Simulation summary

crystal & space group & case & theory & volume [Å³ per atom] \\
\hline
In2Ga2BAs5 & Cm & -1% uniaxial strain along [100] & DFT-HSE06 & 22.5 \\
tetragonal CuMgLi₂F₆ & P4/mmm, tetragonal & - & r²SCAN+D3(BJ) & 11.6 \\
hexagonal CoTi₆S₂ & P6̄2m, hexagonal & - & DFT-r2SCAN & 14.4 \\
tetragonal Mg₃Be₂SSe₄ & I4̄m2, tetragonal & - & DFT-r2SCAN & 21.6 \\